Calculated properties

Within optB88-vdW//rev-vdW-DF2, CH3CHOH* on PF3-precovered Rh(111), 3.0 PF3 nm⁻² (slab cell with a surface area of 1.01 nm²) (remark: the same calculation in rev-vdW-DF2 missed its lab check on clean surfaces) is found to have a formation energy (against CH4(g), H2O(g) and H2(g)) of 1.03 eV and a change in adsorption energy from the clean surface (positive if weaker) of -0.22 eV. Within optB88-vdW on rev-vdW-DF2 geometries, an ordered monolayer of the amine C10H6F17N (R-NH2 → RNH2*, R = 1H,1H,2H,2H-perfluorodecyl) on clean Ag(111) (3.47 × 10¹⁴ molecules/cm², 1 per cell) (remark: not checked against measurements) is found to have a reaction energy per molecule (from the uncoated surface and the gas, negative if favourable) of -1.73 eV. An In atom (with a share of the trapped electrons; neighbours O at 2.05, 2.16, 2.27 and 2.29 Å; nearest metal Ga at 2.57 Å; 3.15 Å from the defect) at interstitial H (charge -1; as a hydroxyl; nearest metals Ga at 2.3 Å, Zn at 2.5 Å, Zn at 2.8 Å, Ga at 2.9 Å and In at 2.9 Å) in amorphous phase of In-Ga-Zn-O with 2:3:1 cation stoichiometry was studied in HSE06 ΔSCF on r2SCAN geometries (remark: not checked against measurements; a learned potential made the glass; it may ionize in a larger cell; metals trap two of the electrons, and in HSE06 such forms are almost never as stable as charge +1; without the cell's charged background, about 0.2 eV higher per unit of positive charge), where its core-level In 3d binding-energy shift (relative to its element's mean in the defect-free film) equals -1.00 eV. wurtzite AlN with Mg on 6.25% of the cation sites and Mo on 2.08% of the cation sites (stress-free, one quasi-random Al44Mg3MoN48 cell, uniform polarization reversal through the layered hexagonal structure) was studied in DFT (LDA) (remark: not checked against measurements), where its switching barrier equals 147.1 meV per formula unit, its energy of the reversed state relative to the start, with the dopants left in place equals -4.9 meV per formula unit and its spontaneous polarization (half the charge switched along c) equals 132.7 μC/cm². Within HISS + one-dimensional multiphonon theory with HSE06 coupling, Te incorporated on the O sublattice in c-In2O3 (total spin moment of 1 μB in the +3 charge state and 0 μB in the +2 charge state, with a metastable structure in the +3 charge state) (remark: it has rearranged away from the named sites; one charge is never the lowest (negative U); one vibration describes it poorly; other routes probably dominate; such values missed their lab check badly, and real capture can be far faster) is found to have a direct multiphonon capture cross-section at 300 K (electron capture at charge +3) of 5.1e-20 cm². Within DFT (r2SCAN), an O atom (neighbours Ga at 1.91 Å (which has 5 O), In at 2.06 Å (6 O), In at 2.18 Å (6 O), In at 2.32 Å (6 O); 2.36 Å from the defect) at an O vacancy (charge +2; the missing O was bonded to 3 In and 1 Zn; nearest metals In at 2.3 Å, In at 2.3 Å, Zn at 2.5 Å, In at 2.5 Å and Ga at 3.4 Å) in amorphous phase of In-Ga-Zn-O with 3:2:1 cation stoichiometry (remark: such values missed their lab check; a learned potential made the glass; includes a lasting rearrangement of the glass) is found to have a quadrupole coupling C_Q of ¹⁷O of 1.52 MHz and a field-gradient asymmetry η of 0.26. Within HSE06 on r2SCAN geometries, an O atom (bonded to 1 In, 1 Ga and 1 Zn; 2.90 Å from the defect) at an O vacancy (charge 0; the missing O was bonded to 1 In and 2 Ga; nearest metals Ga at 1.5 Å, Ga at 1.6 Å, In at 2.3 Å, Zn at 2.9 Å and Zn at 2.9 Å) in amorphous phase of In-Ga-Zn-O with 1:2:1 cation stoichiometry (remark: such values missed their lab check; a learned potential made the glass) is found to have a quadrupole coupling C_Q of ¹⁷O of 3.40 MHz. one Zr atom on an ideal, vacancy-free GaSe ML membrane (freestanding) was studied in HSE06+rVV10 on r2SCAN+rVV10 geometries (remark: the same calculation in r2SCAN+rVV10 missed its lab check; may not be converged; the atom pulls one of the sheet's from its place), where its binding energy (at its deepest site, against the free atom, positive if bound) equals 4.78 eV and its energy relative to the free atom (at the transition state for passing through) equals -2.77 eV. Within rev-vdW-DF2, the transition state for diffusion of H into the stepped Ir(211) surface (the most weakly bound atom of an adsorbed layer of 15.1 H atoms/nm² (11 per cell), with the others left on the surface, between its most stable site on the surface and that up to 2.15 Å deep) is found to have a largest displacement of a host atom (in the cell, from all its H atoms together) of 0.19 Å and a strain energy of the host lattice (in the cell, from all its H atoms together) of 0.60 eV. a vacuum-separated Hf0.5Zr0.5O2 (-111) slab containing 6 cation layers and constructed from the monoclinic structure (space group P21/c) (Hf and Zr in alternate planes, with 2 H2O taken up on each face, doped with 2 La for Hf and 1 O vacancy per 44 Å² cell, dopants in the middle layers) was studied in PBEsol on r2SCAN+rVV10 geometries (remark: not checked against measurements; sensitive to the arrangement of H; its sign can depend on which middle layer the dopants took), where its change on doping in the vacuum-level step (face with the higher vacuum level before doping minus face with the lower vacuum level before doping) equals -0.29 eV. Within DFT-PBEsol, a single Re adatom on monolayer 1T-SnS2 (remark: the same calculation in r2SCAN+rVV10 missed its lab check on metal adatoms; the adatom is metastable, as it's lower once it enters or rearranges the surface) is found to have an adsorption energy from the free atom (negative if bound) of -6.039 eV. Within DFT-PBEsol, Ga_{i} migration in theta-Al2O3 (path: the lowest for long-range travel along one line, charge +3) (remark: not checked against measurements) is found to have a migration barrier of 0.59 eV. The ligand transfer Cl* + Htfac → tfac* + HCl (tfac = trifluoroacetylacetonate), which hands tfac to a top Mg atom (originally bonded to 5 Cl) on (10-14)-oriented MgCl2 surface (1.56 nm² slab cell) was studied in HSE06-D3(BJ)//r2SCAN+rVV10 (remark: r2SCAN+rVV10 missed its lab check on barriers; a higher saddle may lie on the way; a lower path may exist; the saddle may be that of another motion), where its activation barrier (from the adsorbed state) equals 1.32 eV, its transition-state energy (relative to the separated reactants) equals 0.34 eV and its reverse barrier (from the adsorbed products) equals 0.13 eV. Within transition-state theory on HSE06-D3(BJ)//r2SCAN+rVV10, the reaction GeH4(g) → GeH3* + H* (dissociative adsorption; GeH3 goes to the N atom and H to the In atom) at two bonded surface atoms (bare In and bare N) on clean (11-20)-oriented InN surface (in-plane supercell area 1.40 nm²) (remark: r2SCAN+rVV10 missed its lab check on barriers) is found to have a log10 of the rate of crossing the barrier in s⁻¹ (from the gas at 1 Torr, per free site, 400 °C) of 2.6, a log10 of the rate of crossing the barrier in s⁻¹ (from the gas at 1 Torr, per free site, 550 °C) of 2.6, a log10 of the rate of crossing the barrier in s⁻¹ (from the gas at 1 Torr, per free site, 700 °C) of 2.7, a log10 of the rate constant of crossing the barrier in s⁻¹ (from the adsorbed state, 400 °C) of 8.1, a log10 of the rate constant of crossing the barrier in s⁻¹ (from the adsorbed state, 550 °C) of 8.8 and a log10 of the rate constant of crossing the barrier in s⁻¹ (from the adsorbed state, 700 °C) of 9.2. A C atom (bonded to 2 H, C and Al) of intact adsorbed AlEt3 on clean cubic TaN(100) in a distorted geometry (adsorbed at a surface density of 0.65 × 10¹⁴ per cm²) was studied in r2SCAN ΔSCF on r2SCAN+rVV10 geometries (remark: not checked against measurements; the thin slab distorts; the surface is metastable, as it has a lower form; the slab is probably too thin, so it may be 0.4 eV off), where its initial-state part of the C 1s shift (relative to C bonded to 2 H, C and Al in gaseous AlEt3, after adding the adsorbate-free surface's work function) equals -0.02 eV. the gas-phase dissociative ionization e⁻ + GaMe2(tBu) → GaMe(tBu)⁺ + CH3 + 2 e⁻ was studied in CCSD(T)//ωB97X-D3(BJ) (remark: not checked against measurements), where its thermochemical threshold energy at 0 K equals 9.00 eV. Within hybrid DFT (HSE06), Cd incorporated on the Ga sublattice in monoclinic Ga2O3 (at the Ga site with 6 O neighbors (average distance 2.00 Å), spin moment 1 μB in the 0 charge state and 0 μB in the -1 charge state) is found to have a mass-weighted displacement ΔQ between the charge states (0/-1) of 1.70 amu^½ Å and a largest displacement of an atom between the charge states (0/-1) of 0.09 Å. Within DFT (r2SCAN), S on O's site next to Zr on Si's site in alpha-quartz SiO2 (space group P3221) (charge +2) (remark: such values missed their lab check) is found to have an initial-state O 1s binding-energy shift from the perfect crystal (one atom 3.5 Å from the defect's centre) of 3.11 eV, an initial-state O 1s binding-energy shift from the perfect crystal (one atom 3.6 Å from the defect's centre) of 1.49 eV, an initial-state O 1s binding-energy shift from the perfect crystal (one atom 3.7 Å from the defect's centre) of 1.27 eV, an initial-state O 1s binding-energy shift from the perfect crystal (one atom 3.9 Å from the defect's centre) of 1.57 eV, an initial-state O 1s binding-energy shift from the perfect crystal (one atom 4.0 Å from the defect's centre) of 3.02 eV and an initial-state O 1s binding-energy shift from the perfect crystal (one atom 4.1 Å from the defect's centre, the lower in value of 2 sorts there) of 1.02 eV. An O atom (neighbours Ga at 1.86 Å (which has 5 O), Zn at 1.95 Å (4 O), Zn at 1.97 Å (4 O), Zn at 2.05 Å (4 O)) in amorphous gallium zinc oxide with an atomic Ga:Zn ratio of 1:2 (defect-free, melt-quenched sample 6, broadened by 1 eV, energy scale aligned to the experimental peak of ZnO) was studied in LAK with a full core hole on r2SCAN geometries (remark: such values missed their lab check; a learned potential made the glass), where its onset of the O K-edge absorption (where the cross-section reaches 0.25 Mb) equals 533.00 eV, its centroid of the O K-edge absorption (over 528 to 548 eV) equals 538.70 eV, its peak energy of the O K-edge absorption (1st of 2 peaks) equals 537.1 eV and its peak energy of the O K-edge absorption (2nd of 2 peaks) equals 540.7 eV. Mg on Si's site next to N on C's site in 4H-SiC (space group P63mc) (in its lowest form at each charge) was studied in DD-r2SCAN (remark: not checked against measurements), where its lowest principal value of the elastic dipole (positive if it expands the crystal) (charge +1, Fermi level at the valence band top) equals -0.6 eV, its middle principal value of the elastic dipole (positive if it expands the crystal) (charge +1, Fermi level at the valence band top) equals 5.4 eV and its highest principal value of the elastic dipole (positive if it expands the crystal) (charge +1, Fermi level at the valence band top) equals 13.9 eV. Within HSE06 on r2SCAN geometries, an O atom (bonded to 1 Ga and 3 Zn; 2.92 Å from the defect) at interstitial H (charge -1; as H on metal; nearest metals Zn at 1.6 Å, Ga at 2.2 Å, Ga at 2.6 Å, Ga at 3.0 Å and Zn at 3.1 Å) in amorphous phase of In-Ga-Zn-O with 1:1:4 cation stoichiometry (remark: such values missed their lab check; a learned potential made the glass; usually not the lowest form at this charge; includes a lasting rearrangement of the glass) is found to have a quadrupole coupling C_Q of ¹⁷O of 2.37 MHz. Within DD-PBE0, Cl_i defect in amorphous In-Ga-Zn oxide, cation ratio In:Ga:Zn = 1:3:2 (average over sites) (remark: a learned potential made the glass; not checked against measurements; a lower hop is often missed; one hop doesn't show how mobile it is) is found to have a lowest single-hop barrier (charge -1, Cl moves to another place) of 1.35 eV. the transition state in the aqueous cleavage of the Si-H bond of SiH-H on an edge of a ten-atom cage cut from silicon and capped with H, as on a (100) face (a cluster model of silicon) by HF with H3O⁺ (3 further explicit waters, etchant at 1 mol/L, its parts already together, direct path with no adduct; at this point: Si-F forms, Si-H breaks and 3 H transfers) was studied in B3LYP-D4/C-PCM, where its Si-H distance (bond to the leaving group) equals 1.702 Å, its magnitude of the imaginary frequency equals 926 cm-1, its Si-F distance (forming bond) equals 1.833 Å and its angle between the forming bond and the bond to the leaving group equals 177 degrees. Within PW6B95-D3(BJ)//ωB97X-D3(BJ), the gas-phase addition Mo((CH3)3CN)2Cl2 + SiH2Cl2 → Mo(SiH2ClNC(CH3)3)((CH3)3CN)Cl3 (remark: not checked against measurements) is found to have a reaction enthalpy at 298 K of -42.2 kJ/mol. N on O's site near the interface of SiO2 on the polar faces of Al0.25Ga0.75N (5.6 Å into the amorphous SiO2 from interface 1, the metal face, (0001), of Al0.25Ga0.75N against SiO2, at a site bonded to 2 Si) was studied in hybrid DFT (HSE06) (remark: one site in one model; this method missed its lab check), where its effective correlation energy U (charge 0) equals 2.12 eV. An In atom (bonded to 6 O; 2.64 Å from the defect) at interstitial H (charge +1; as a hydroxyl; nearest metals Zn at 2.5 Å, In at 2.6 Å, In at 2.7 Å, Zn at 2.9 Å and In at 3.1 Å) in amorphous In-Ga-Zn oxide (In:Ga:Zn = 2:1:2) was studied in DFT (r2SCAN) (remark: not checked against measurements; a learned potential made the glass; without the cell's charged background, about 0.2 eV higher per unit of positive charge; with the core hole its sign may differ), where its initial-state In 1s binding-energy shift (relative to its element's mean in the defect-free film) equals 0.11 eV and its initial-state In 1s binding-energy shift (relative to the same atom without the defect) equals 0.13 eV. The reaction Al-O + H2 → Al-H + H-O of one molecule with one Al-O bond in amorphous HfAl2O5 (at one 1.8 Å bond picked for a low transition state, with the attacked Al bonded to 4 O, and the leaving O to 3 Al at angles of 120° and 131° to the bond) was studied in transition-state theory on r2SCAN+rVV10 (remark: not checked against measurements; a learned potential made the glass; other bonds change too; may be several orders of magnitude too high; the search is unsure in glasses with a metal; rough, as the saddle's unstable mode wasn't resolved; includes a lasting rearrangement of the glass; no tunnelling or back reaction), where its log10 of the rate per bond in s⁻¹ (in equilibrium with the gas at 1 bar, 25 °C) equals -7.1. the second activated complex formed as NH3 splits the silicon–oxygen bond of Si(OSiH3)3-OH (a cluster mimicking SiO2) in aqueous solution (3 further explicit waters, etchant at 1 mol/L, associative path; at this point: 2 H transfers) was studied in B3LYP-D4/C-PCM, where its Si-O distance (bond to the leaving group) equals 1.707 Å and its magnitude of the imaginary frequency equals 714 cm-1. Within LAK on r2SCAN geometries, an O atom (bonded to 2 Ga and 1 Zn; 3.90 Å from the defect) at an O vacancy holding one H (charge +1; as H on metal; the missing O was bonded to 2 Ga and 1 Zn; nearest metals Ga at 1.9 Å, Zn at 2.0 Å, Ga at 2.5 Å, Ga at 2.5 Å and Zn at 3.5 Å) in amorphous gallium zinc oxide with an atomic Ga:Zn ratio of 2:1 (remark: such values missed their lab check; a learned potential made the glass; includes a lasting rearrangement of the glass) is found to have a quadrupole coupling C_Q of ¹⁷O of 4.77 MHz. gaseous Mo(PF3)3 (name: tris(trifluorophosphine)molybdenum) was studied in G0W0@ωB97X-D3(BJ)//ωB97X-D3(BJ) (remark: not checked against measurements), where its binding energy of occupied level 13 (counted from the highest, with levels of like energy grouped) equals 22.1 eV, its binding energy of occupied level 14 (counted from the highest, with levels of like energy grouped) equals 37.7 eV and its binding energy of occupied level 15 (counted from the highest, with levels of like energy grouped) equals 39.2 eV. the aqueous cleavage of the Si-Si bond of SiH(OSiH3)(SiH3)-SiH3 (a cluster model of silicon's native oxide) by water (helped by H3PO4) (3 extra explicit H2O, [etchant] = 1 M, associative alternative to the lowest pathway found) was studied in ωB97M-V/SMD//B3LYP-D4 (remark: this method missed its lab check), where its Gibbs energy barrier at 25 °C (largest rise from the reactants or any minimum reached first) equals 126.5 kJ/mol. Within PBEsol on r2SCAN geometries, an extra W atom in fluorosilicate glass (SiOF) with 7% F (charge state 0, ground-state site in each structural model, averaged over models) (remark: not checked against measurements; the glass is a bond-switching model; this method may prefer other sites) is found to have a solution energy (against bulk W) of 6.39 eV and a solution energy (against a free W atom) of -2.75 eV.